{"formula": "adsorbed layer of C atoms on Si-terminated Mo₃Si(110)", "case": "in-plane cell area 1.35 nm²", "xc": "rev-vdW-DF2", "remark": "not checked against measurements; lies above a mixture of thinner and denser layers in rev-vdW-DF2", "mean formation energy per adsorbate (3.0 per nm², against CH4(g) and H2(g)) [eV]": 2.42}
{"formula": "OH adlayer on Si-terminated MnP-type RhSi(011) (b < a < c)", "case": "in-plane cell area 1.58 nm²", "xc": "rev-vdW-DF2", "remark": "not checked against measurements; the surface itself rearranges; lies above a mixture of thinner and denser layers in rev-vdW-DF2", "mean formation energy per adsorbate (6.3 per nm², against H2O(g) and H2(g)) [eV]": -1.01, "mean formation energy per adsorbate (7.6 per nm², against H2O(g) and H2(g)) [eV]": -0.89, "mean formation energy per adsorbate (10.1 per nm², against H2O(g) and H2(g)) [eV]": -0.70, "mean formation energy per adsorbate (12.6 per nm², against H2O(g) and H2(g)) [eV]": -0.61}
{"formula": "layer of adsorbed OH on Si/Ti-terminated C54-phase TiSi₂(131) (lattice parameters a < b < c)", "case": "in-plane cell area 1.11 nm²", "xc": "rev-vdW-DF2", "remark": "not checked against measurements", "mean formation energy per adsorbate (0.9 per nm², against H2O(g) and H2(g)) [eV]": -1.52, "mean formation energy per adsorbate (2.7 per nm², against H2O(g) and H2(g)) [eV]": -1.51, "mean formation energy per adsorbate (5.4 per nm², against H2O(g) and H2(g)) [eV]": -1.27, "mean formation energy per adsorbate (8.1 per nm², against H2O(g) and H2(g)) [eV]": -1.18, "mean formation energy per adsorbate (10.9 per nm², against H2O(g) and H2(g)) [eV]": -1.06}
{"formula": "Al(CH₃) adsorbed on Al/Co-terminated CoAl(110)", "case": "in-plane cell area 0.91 nm²", "xc": "RPBE//rev-vdW-DF2", "remark": "not checked against measurements; at best metastable in rev-vdW-DF2; a forced packing, past saturation", "mean formation energy per adsorbate (11.0 per nm², against Al(s), CH4(g) and H2(g)) [eV]": 0.62}
{"formula": "CHC adsorbed on Al/Rh-terminated RhAl(110)", "case": "in-plane cell area 1.01 nm²", "xc": "r²SCAN+rVV10//rev-vdW-DF2", "remark": "not checked against measurements", "mean formation energy per adsorbate (8.9 per nm², against CH4(g) and H2(g)) [eV]": 4.26, "mean formation energy per adsorbate (11.9 per nm², against CH4(g) and H2(g)) [eV]": 4.72}
{"formula": "an adlayer of atomic O on Si-terminated tetragonal WSi2(112)", "case": "1.24 nm² cell", "xc": "RPBE//rev-vdW-DF2", "remark": "not checked against measurements; the surface itself rearranges; may be far too high, as forms that rebuild the surface were set aside", "mean formation energy per adsorbate (12.1 per nm², against O2(g)) [eV]": -3.24, "mean formation energy per adsorbate (12.9 per nm², against O2(g)) [eV]": -3.22, "mean formation energy per adsorbate (14.5 per nm², against O2(g)) [eV]": -3.17, "mean formation energy per adsorbate (16.1 per nm², against O2(g)) [eV]": -3.11}
{"formula": "adlayer of RuCp on Ru(0001)", "case": "in-plane cell area 1.59 nm²", "xc": "rev-vdW-DF2", "remark": "not checked against measurements", "mean formation energy per adsorbate (0.6 per nm², against Ru(s), CH4(g) and H2(g)) [eV]": 4.94, "mean formation energy per adsorbate (1.3 per nm², against Ru(s), CH4(g) and H2(g)) [eV]": 4.99, "mean formation energy per adsorbate (1.9 per nm², against Ru(s), CH4(g) and H2(g)) [eV]": 4.96, "mean formation energy per adsorbate (2.5 per nm², against Ru(s), CH4(g) and H2(g)) [eV]": 4.98, "mean formation energy per adsorbate (3.1 per nm², against Ru(s), CH4(g) and H2(g)) [eV]": 5.11, "mean formation energy per adsorbate (3.8 per nm², against Ru(s), CH4(g) and H2(g)) [eV]": 5.16}
{"formula": "atomic H adlayer on N-terminated ε-TaN(101̄1)", "case": "in-plane cell area 1.12 nm²", "xc": "r²SCAN+rVV10//rev-vdW-DF2", "remark": "not checked against measurements", "mean formation energy per adsorbate (0.9 per nm², against H2(g)) [eV]": -1.04, "mean formation energy per adsorbate (3.6 per nm², against H2(g)) [eV]": -1.05, "mean formation energy per adsorbate (7.1 per nm², against H2(g)) [eV]": -0.94, "mean formation energy per adsorbate (14.3 per nm², against H2(g)) [eV]": -0.71, "mean formation energy per adsorbate (17.9 per nm², against H2(g)) [eV]": -0.66, "mean formation energy per adsorbate (21.4 per nm², against H2(g)) [eV]": -0.49}
{"formula": "Co(ads) on CoSi₂(110), mixed Co–Si termination", "case": "in-plane cell area 1.21 nm²", "xc": "RPBE//rev-vdW-DF2", "remark": "not checked against measurements; lies above a mixture of thinner and denser layers in rev-vdW-DF2", "mean formation energy per adsorbate (7.4 per nm², against Co(s)) [eV]": -0.35, "mean formation energy per adsorbate (12.4 per nm², against Co(s)) [eV]": 0.08}
{"formula": "layer of Al adatoms on the Al-terminated (100) surface of NiAl", "case": "in-plane cell area 1.0 nm²", "xc": "rev-vdW-DF2", "remark": "not checked against measurements", "mean formation energy per adsorbate (1.0 per nm², against Al(s)) [eV]": -0.53, "mean formation energy per adsorbate (4.0 per nm², against Al(s)) [eV]": -0.39, "mean formation energy per adsorbate (6.0 per nm², against Al(s)) [eV]": -0.29, "mean formation energy per adsorbate (8.0 per nm², against Al(s)) [eV]": -0.23, "mean formation energy per adsorbate (12.1 per nm², against Al(s)) [eV]": -0.17, "mean formation energy per adsorbate (14.1 per nm², against Al(s)) [eV]": -0.13}
{"formula": "adsorbed layer of Cl atoms on Mo(321)", "case": "in-plane cell area 1.11 nm²", "xc": "rev-vdW-DF2", "remark": "the surface itself rearranges; a forced packing, past saturation", "mean formation energy per adsorbate (14.4 per nm², against Cl2(g)) [eV]": -2.02}
{"formula": "CH₃C adlayer on the Si-terminated IrSi(011) surface (axes b < a < c)", "case": "in-plane cell area 1.57 nm²", "xc": "RPBE//rev-vdW-DF2", "remark": "not checked against measurements; the surface itself rearranges; at best metastable in rev-vdW-DF2", "mean formation energy per adsorbate (10.2 per nm², against CH4(g) and H2(g)) [eV]": 3.72}
{"formula": "an adlayer of CH2CHCH2 on Pt(111)", "case": "1.29 nm² cell", "xc": "r²SCAN+rVV10//rev-vdW-DF2", "mean formation energy per adsorbate (5.4 per nm², against CH4(g) and H2(g)) [eV]": 2.58, "mean formation energy per adsorbate (6.2 per nm², against CH4(g) and H2(g)) [eV]": 2.94}
{"formula": "adsorbed layer of C atoms on Ir(211)", "case": "in-plane cell area 1.09 nm²", "xc": "optB88-vdW//rev-vdW-DF2", "remark": "the surface itself rearranges; lies above a mixture of thinner and denser layers in rev-vdW-DF2", "mean formation energy per adsorbate (9.1 per nm², against CH4(g) and H2(g)) [eV]": 1.84}
{"formula": "an adlayer of OH on Sc/Si-terminated ScSi(010) (axes c < a < b)", "case": "1.16 nm² cell", "xc": "RPBE//rev-vdW-DF2", "remark": "not checked against measurements; the surface itself rearranges", "mean formation energy per adsorbate (6.9 per nm², against H2O(g) and H2(g)) [eV]": -1.25, "mean formation energy per adsorbate (8.6 per nm², against H2O(g) and H2(g)) [eV]": -1.21, "mean formation energy per adsorbate (10.3 per nm², against H2O(g) and H2(g)) [eV]": -1.17, "mean formation energy per adsorbate (12.0 per nm², against H2O(g) and H2(g)) [eV]": -1.07, "mean formation energy per adsorbate (13.8 per nm², against H2O(g) and H2(g)) [eV]": -0.99}
{"formula": "OH adsorbed on Co/Si-terminated CoSi(100)", "case": "in-plane cell area 1.17 nm²", "xc": "r²SCAN+rVV10//rev-vdW-DF2", "remark": "not checked against measurements; the surface itself rearranges; at best metastable in rev-vdW-DF2; the energy of spin polarization is rev-vdW-DF2's; the slab's lower magnetic state isn't used", "mean formation energy per adsorbate (11.9 per nm², against H2O(g) and H2(g)) [eV]": -0.66, "mean formation energy per adsorbate (15.4 per nm², against H2O(g) and H2(g)) [eV]": -0.42}
{"formula": "adsorbed layer of N atoms on Cu(111)", "case": "in-plane cell area 0.9 nm²", "xc": "r²SCAN+rVV10//rev-vdW-DF2", "remark": "the surface itself rearranges; at best metastable in rev-vdW-DF2; may be far too high, as forms that rebuild the surface were set aside", "mean formation energy per adsorbate (8.9 per nm², against N2(g)) [eV]": 1.03, "mean formation energy per adsorbate (11.1 per nm², against N2(g)) [eV]": 1.32}
{"formula": "an adlayer of atomic Ta on Al-terminated Al3Ta(110)", "case": "1.4 nm² cell", "xc": "rev-vdW-DF2", "remark": "not checked against measurements", "mean formation energy per adsorbate (0.7 per nm², against Ta(s)) [eV]": 2.20, "mean formation energy per adsorbate (17.2 per nm², against Ta(s)) [eV]": 0.66}
{"formula": "CHC-covered Si-terminated ZrSi₂(021) (c < a < b setting)", "case": "in-plane cell area 0.92 nm²", "xc": "rev-vdW-DF2", "remark": "not checked against measurements; the surface itself rearranges; lies above a mixture of thinner and denser layers in rev-vdW-DF2", "mean formation energy per adsorbate (7.6 per nm², against CH4(g) and H2(g)) [eV]": 3.08, "mean formation energy per adsorbate (8.7 per nm², against CH4(g) and H2(g)) [eV]": 3.20, "mean formation energy per adsorbate (10.9 per nm², against CH4(g) and H2(g)) [eV]": 3.38}
{"formula": "adsorbed layer of iodine atoms on the Si termination of hexagonal-phase MoSi₂(101̄1)", "case": "in-plane cell area 1.07 nm²", "xc": "RPBE//rev-vdW-DF2", "remark": "not checked against measurements; the surface itself rearranges", "mean formation energy per adsorbate (7.5 per nm², against I2(g)) [eV]": -0.56, "mean formation energy per adsorbate (8.4 per nm², against I2(g)) [eV]": -0.45}
{"formula": "adsorbed layer of Br atoms on Rh(111)", "case": "in-plane cell area 1.01 nm²", "xc": "RPBE//rev-vdW-DF2", "remark": "lies above a mixture of thinner and denser layers in rev-vdW-DF2", "mean formation energy per adsorbate (9.9 per nm², against Br2(g)) [eV]": -0.69}
{"formula": "an adlayer of atomic O on Al-terminated Al3Ti(110)", "case": "1.4 nm² cell", "xc": "r²SCAN+rVV10//rev-vdW-DF2", "remark": "not checked against measurements; the surface itself rearranges; may include the slab's own magnetism", "mean formation energy per adsorbate (19.3 per nm², against O2(g)) [eV]": -4.62}
{"formula": "layer of OH adsorbed on the silicon-terminated (210) face of TiSi (indexed with b < c < a)", "case": "in-plane cell area 0.97 nm²", "xc": "RPBE//rev-vdW-DF2", "remark": "not checked against measurements; the surface itself rearranges", "mean formation energy per adsorbate (16.4 per nm², against H2O(g) and H2(g)) [eV]": -0.39}
{"formula": "adlayer of acac on Al-terminated θ-CuAl2(001)", "case": "1.46 nm² cell, acac: acetylacetonate", "xc": "r²SCAN+rVV10//rev-vdW-DF2", "remark": "not checked against measurements; the surface itself rearranges; a forced packing, past saturation", "mean formation energy per adsorbate (4.8 per nm², against CH4(g), H2O(g) and H2(g)) [eV]": 4.47}